Computed values

We ran r2SCAN on r2SCAN+rVV10 geometries on a surface Pd atom (bonded to H and 9 Pd; level with the adsorbate-free surface's top heavy atom; one of 6 alike) beside reacted SiH4 (split into SiH (on Pd) and 3 × H (on Pd)) on bare Pd(111) surface (coverage 0.95 per nm²) (remark: other products may be lower) and found that its Bader charge on Pd in the ground state is 0.00 e, its net Bader charge of the core-ionized palladium atom, core-hole charge included is 0.18 e and its max–min spread in initial-state Pd 3d5/2 chemical shifts among like atoms is 0.09 eV.